r2SCAN+rVV10 gives YPSe3S in P-1, No. 2 a dE_g/dP of -120 meV/GPa, a computed band-gap deformation potential dE_g/d ln V of 1.95 eV, a computed hydrostatic deformation potential of the lowest direct gap (dE/d ln V) of 2.65 eV and a bulk modulus B of 16.2 GPa. r2SCAN+rVV10 predicts that C16H16O2S in P-1 has a dE_g/dP of -116 meV/GPa, a computed band-gap deformation potential dE_g/d ln V of 1.51 eV, a computed hydrostatic deformation potential of the lowest direct gap (dE/d ln V) of 1.33 eV and a bulk modulus B of 13.0 GPa. r²SCAN predicts that TaLaSr2O6 in P21/c, No. 14 has a dE_g/dP of 12.8 meV/GPa, a computed band-gap deformation potential dE_g/d ln V of -1.72 eV, a computed hydrostatic deformation potential of the lowest direct gap (dE/d ln V) of -2.39 eV and a bulk modulus B of 134 GPa. r²SCAN predicts that MoCsF7 in Pa-3, No. 205 has a dE_g/dP of -2.2 meV/GPa, a computed band-gap deformation potential dE_g/d ln V of 0.03 eV, a computed hydrostatic deformation potential of the lowest direct gap (dE/d ln V) of -0.15 eV and a bulk modulus B of 16.0 GPa. r2SCAN+rVV10 gives Pb2RbBr5 in I4/mcm, No. 140 a dE_g/dP of -42.4 meV/GPa, a computed band-gap deformation potential dE_g/d ln V of 0.83 eV, a computed hydrostatic deformation potential of the lowest direct gap (dE/d ln V) of 1.97 eV and a bulk modulus B of 19.6 GPa. r2SCAN+U gives BaFe4Sb2O12 in I4/m a dE_g/dP of -5.6 meV/GPa, a computed band-gap deformation potential dE_g/d ln V of 0.77 eV, a computed hydrostatic deformation potential of the lowest direct gap (dE/d ln V) of 0.77 eV, a normalized volume derivative of the magnetic moment, (V/M)(dM/dV) of 0.08 and a bulk modulus B of 136 GPa. r²SCAN predicts that CsHIF7 in P-1, No. 2 has a dE_g/dP of -43.4 meV/GPa, a computed band-gap deformation potential dE_g/d ln V of 0.58 eV, a computed hydrostatic deformation potential of the lowest direct gap (dE/d ln V) of 0.50 eV and a bulk modulus B of 13.3 GPa. r²SCAN gives CsTmP4O12·6H2O in C2/c, No. 15 (remark: 4f levels left out) a dE_g/dP of 119 meV/GPa, a computed band-gap deformation potential dE_g/d ln V of -3.47 eV, a computed hydrostatic deformation potential of the lowest direct gap (dE/d ln V) of -3.69 eV and a bulk modulus B of 29.2 GPa. r²SCAN predicts that BaK4Si3O9 in Ama2, No. 40 has a dE_g/dP of 98.3 meV/GPa, a computed band-gap deformation potential dE_g/d ln V of -5.88 eV, a computed hydrostatic deformation potential of the lowest direct gap (dE/d ln V) of -6.03 eV and a bulk modulus B of 59.8 GPa. r²SCAN predicts that Li2AcRhH8 in P-3m1 has a dE_g/dP of 13.4 meV/GPa, a computed band-gap deformation potential dE_g/d ln V of -0.69 eV, a computed hydrostatic deformation potential of the lowest direct gap (dE/d ln V) of 2.27 eV and a bulk modulus B of 51.3 GPa. r2SCAN+rVV10 gives Au(AsF6)F in P21/c a dE_g/dP of -1.9 meV/GPa, a computed band-gap deformation potential dE_g/d ln V of 0.03 eV, a computed hydrostatic deformation potential of the lowest direct gap (dE/d ln V) of -0.01 eV, a normalized volume derivative of the magnetic moment, (V/M)(dM/dV) of -0.25 and a bulk modulus B of 15.0 GPa. r²SCAN gives Mo3NaRbO10 in Pnma, No. 62 a dE_g/dP of -6.2 meV/GPa, a computed band-gap deformation potential dE_g/d ln V of 0.19 eV, a computed hydrostatic deformation potential of the lowest direct gap (dE/d ln V) of 0.38 eV and a bulk modulus B of 31.3 GPa. r2SCAN+U gives MoNbFeO6 in P42nm, No. 102 a dE_g/dP of -17.6 meV/GPa, a computed band-gap deformation potential dE_g/d ln V of 3.48 eV, a computed hydrostatic deformation potential of the lowest direct gap (dE/d ln V) of 3.46 eV, a normalized volume derivative of the magnetic moment, (V/M)(dM/dV) of 0.22 and a bulk modulus B of 198 GPa. r²SCAN gives Pt3Ba4O9 in P1, No. 1 a dE_g/dP of 15.3 meV/GPa, a computed band-gap deformation potential dE_g/d ln V of -1.52 eV, a computed hydrostatic deformation potential of the lowest direct gap (dE/d ln V) of -1.68 eV and a bulk modulus B of 99.8 GPa. r²SCAN gives SnPtCa2O6 in P21/c, No. 14 a dE_g/dP of 24.7 meV/GPa, a computed band-gap deformation potential dE_g/d ln V of -4.31 eV, a computed hydrostatic deformation potential of the lowest direct gap (dE/d ln V) of -4.31 eV and a bulk modulus B of 175 GPa. r²SCAN gives CoSrN3 in C2/m, No. 12 a dE_g/dP of -28.0 meV/GPa, a computed band-gap deformation potential dE_g/d ln V of 1.36 eV, a computed hydrostatic deformation potential of the lowest direct gap (dE/d ln V) of 1.49 eV, a normalized volume derivative of the magnetic moment, (V/M)(dM/dV) of 1.10 and a bulk modulus B of 48.5 GPa. r2SCAN+rVV10 gives In2Ba4O7 in Cmcm, No. 63 a dE_g/dP of 92.0 meV/GPa, a computed band-gap deformation potential dE_g/d ln V of -4.96 eV, a computed hydrostatic deformation potential of the lowest direct gap (dE/d ln V) of -4.73 eV and a bulk modulus B of 54.0 GPa. r²SCAN predicts that Nd3NS3 in Pnma, No. 62 (remark: 4f levels left out) has a dE_g/dP of -86.3 meV/GPa, a computed band-gap deformation potential dE_g/d ln V of 4.92 eV, a computed hydrostatic deformation potential of the lowest direct gap (dE/d ln V) of 4.92 eV and a bulk modulus B of 57.0 GPa. r2SCAN+U gives CrGaTeO6 in P42nm, No. 102 a dE_g/dP of 27.5 meV/GPa, a computed band-gap deformation potential dE_g/d ln V of -5.94 eV, a computed hydrostatic deformation potential of the lowest direct gap (dE/d ln V) of -6.15 eV, a normalized volume derivative of the magnetic moment, (V/M)(dM/dV) of 0.14 and a bulk modulus B of 216 GPa. r²SCAN predicts that CsLiSO3·2H2O in Cm, No. 8 has a dE_g/dP of 166 meV/GPa, a computed band-gap deformation potential dE_g/d ln V of -4.29 eV, a computed hydrostatic deformation potential of the lowest direct gap (dE/d ln V) of -2.15 eV and a bulk modulus B of 25.9 GPa. r2SCAN+rVV10 gives ZnBr2·2H2O in Immm a dE_g/dP of 27.6 meV/GPa, a computed band-gap deformation potential dE_g/d ln V of -0.53 eV, a computed hydrostatic deformation potential of the lowest direct gap (dE/d ln V) of -0.53 eV and a bulk modulus B of 19.0 GPa. r²SCAN predicts that Y2SiS5 in P21/c has a dE_g/dP of -29.5 meV/GPa, a computed band-gap deformation potential dE_g/d ln V of 2.03 eV and a bulk modulus B of 68.8 GPa. r2SCAN+U predicts that NaV2O4 in Pmmn has a dE_g/dP of -17.1 meV/GPa, a computed band-gap deformation potential dE_g/d ln V of 1.29 eV, a computed hydrostatic deformation potential of the lowest direct gap (dE/d ln V) of 1.29 eV, a normalized volume derivative of the magnetic moment, (V/M)(dM/dV) of 0.09 and a bulk modulus B of 75.2 GPa. r²SCAN gives M-fergusonite NbLuO4 a dE_g/dP of -5.1 meV/GPa, a computed band-gap deformation potential dE_g/d ln V of 0.82 eV, a computed hydrostatic deformation potential of the lowest direct gap (dE/d ln V) of -0.48 eV and a bulk modulus B of 160 GPa.